Simulation summary

Crystal, System, Method, Remark, Result
reaction Al(MeCp)(CH3)2* → Al(CH3)2* + (MeCp)* on Al-terminated D023-ZrAl3(110), -, r²SCAN+rVV10//rev-vdW-DF2, this method puts whole depositions too far uphill, reaction energy with each species adsorbed separately -0.17 eV
amorphous SiOCN network in which 11% of the atoms are hydrogen (simulation cell Si40O40N18C10H14), "reaction Si-N + CH3OH → Si-OCH3 + H-N of one molecule with one Si-N bond, single bond of length 1.72 Å chosen for a low saddle-point energy, nearest neighbours 1 O and 3 N for the attacked Si, 1 H and 2 Si for the leaving N, angles to the bond at the latter 116° and 116°", r²SCAN on r²SCAN+rVV10 geometries, the same calculation in r2SCAN+rVV10 missed its lab check on reaction energies; the glass is a bond-switching model; the attacked bond doesn't fully break, overall reaction energy from the free gas molecule and guest-free glass to the product (negative if downhill) -0.32 eV
amorphous TeO2 network, "reaction Te-O + NH3 → Te-NH2 + H-O of one molecule with one Te-O bond, for one 1.95 Å Te–O bond chosen for its low-energy transition state, attacked Te coordinated by 4 O, leaving O by 2 Te, Te–O–Te angle 134°", r²SCAN+rVV10, this method missed its lab check on reaction energies; a learned potential made the glass; other bonds change too, overall reaction energy from the free gas molecule and guest-free glass to the product (negative if downhill) 0.12 eV
amorphous Al2SiO5 network, "reaction Si-O + H2 → Si-H + H-O of one molecule with one Si-O bond, mean from a sample of 3 typical bonds", PBE0-D3(BJ) on r²SCAN+rVV10 geometries, the same calculation in r2SCAN+rVV10 missed its lab check on reaction energies; a learned potential made the glass; the search is unsure in glasses with a metal; at some sites the attacked bond doesn't fully break, overall reaction energy from the free gas molecule and guest-free glass to the product (negative if downhill) 1.43 eV
CF2C(O)CHC(CF3)O* → CF2C(O)CC(CF3)O* + H* on Al/Cu-terminated η2-CuAl(001) (axes b < c < a), -, rev-vdW-DF2, not checked against measurements, reaction energy with each species adsorbed separately 0.64 eV
dissociation of adsorbed CH3N(CH3)CH2CH2 into CH3N(CH3)CHCH2* and H* on Al-terminated Ni2Al3(10-11), -, r²SCAN+rVV10//rev-vdW-DF2, not checked against measurements, reaction energy with each species adsorbed separately -0.05 eV
dissociation of adsorbed CHCHN into C2H2* and N* on Al-terminated NiAl(100), -, rev-vdW-DF2, not checked against measurements, reaction energy with each species adsorbed separately -0.23 eV
elementary step CH2N(CH)CH2* + * → CH2NCH2* + CH* on Pt(111), -, rev-vdW-DF2, not checked against measurements, reaction energy with each species adsorbed separately -0.77 eV